According to PBEsol+D3, a neutral cadmium interstitial (Cd_i) in B2Cd3O6 [P-1] (44-atom cell, from the pure elements) (remark: doubtful: it includes the strain energy of another functional's geometry) has an energy of formation of 1.93 eV.